{"compound": "Ru2Ta2CN3", "space_group": "Pmm2", "method": "GGA-PBEsol", "formation energy [eV per atom]": -0.35}
{"compound": "Al3Ga2InAs6", "space_group": "P3m1", "method": "GAM", "remark": "doubtful: it includes the strain energy of another functional's geometry", "formation energy [eV per atom]": 0.01}